First-principles data

Compound & Symmetry & Case & Functional & Remark & Result \\
\hline
TlSb2O4Br & P4/mmm & - & GW (G₀W₀@PBE) & - & photon energy at which the absorption coefficient reaches 10 μm⁻¹ 2.803 eV; reflectance R at λ = 589 nm 20.77 %; RI at 589 nm 2.675; imaginary part of the refractive index at 589 nm 0.000; RI at 193 nm 2.391; imaginary part of the refractive index at 193 nm 1.923 \\
AgAuZnSiSe4 & I-4 & - & DFT-PBEsol & - & formation energy -0.26 eV per atom \\
TaNi2 & Cmmm & - & HSE12 & - & calculated energy band gap 0.00 eV \\
HfNb2O7 & Pa-3 & at the lattice parameters of HfV2O7 & DFT-PBEsol & - & average high-frequency dielectric constant 3.691; mean long-wavelength refractive index 1.921; birefringence Δn (ne − no) 0.000 \\
WGe2 & I4/mmm & under uniaxial strain of -1% in the [110] direction & optB88-vdW & without LO-TO splitting & highest-frequency Γ mode without LO–TO splitting 250 cm-1 \\
BaMn2Sb2 & I4/mmm & [100] axis strained by +3%, remaining dimensions unchanged & DFT-HSE06 & not the ground state; doubtful & E_strain 6.843 meV per atom; applied uniaxial stress (σ > 0 for tension) 2.415 GPa \\
Cu2CaCl4 & P-42m & - & DFT-PBEsol & - & static relative permittivity 6.7 \\
MgHfPtZn & F-43m & - & BEEF-vdW & - & bulk elastic modulus 118 GPa \\
MgCN2 & R-3m & at p = 12 GPa & DFT (LDA) & - & calculated energy band gap 3.49 eV \\
Al3InTe4 & Pm-3m & - & DFT-r2SCAN & - & density ρ 5.562 g/cm³; mean nearest-neighbour distance 2.976 Å; unit-cell parameter a 5.952 Å; average distance between In and its 6 nearest neighbours 2.976 Å; average distance between Al and its 6 nearest neighbours 2.976 Å \\
LuCuSi & P63mc & under biaxial strain of +2% in the (0001) plane & DFT-HSE06 & - & lowest Γ-point phonon frequency excluding acoustic modes (imaginary reported as negative) 98.55 cm-1 \\
YPd2Al & R-3m & - & DFT-r2SCAN & - & unit-cell parameter a 4.383 Å; cell length c 13.58 Å; density ρ 7.247 g/cm³; mean nearest-neighbour distance 2.684 Å \\